1. amorphous indium gallium zinc oxide with an atomic ratio of In:Ga:Zn = 1:1:2, O atom (bonded to 1 In and 2 Zn; 1.73 Å from the defect) at interstitial H (charge +1; as a hydroxyl; nearest metals Zn at 2.5 Å, Zn at 2.5 Å, In at 2.7 Å, In at 2.7 Å and In at 2.7 Å): DFT (r2SCAN) (remark: not checked against measurements; a learned potential made the glass; includes a lasting rearrangement of the glass; without the cell's charged background, about 0.2 eV higher per unit of positive charge; with the core hole its sign may differ) initial-state chemical shift of the O 1s binding energy from its mean in the defect-free film -0.10 eV, O 1s binding energy shift in the initial-state approximation, relative to the same atom without the defect 0.55 eV
2. amorphous In-Ga mixed oxide with a molar In-to-Ga ratio of 1:2, O atom (bonded to 1 In and 2 Ga; 3.22 Å from the defect) at interstitial H (charge -1; as a hydroxyl; nearest metals Ga at 2.5 Å, Ga at 2.6 Å, In at 2.7 Å, In at 3.2 Å and Ga at 3.2 Å): DFT (r2SCAN) (remark: not checked against measurements; a learned potential made the glass; metals trap two of the electrons, and in HSE06 such forms are almost never as stable as charge +1; without the cell's charged background, about 0.2 eV higher per unit of positive charge; with the core hole its sign may differ) initial-state chemical shift of the O 1s binding energy from its mean in the defect-free film -0.29 eV, O 1s binding energy shift in the initial-state approximation, relative to the same atom without the defect 0.05 eV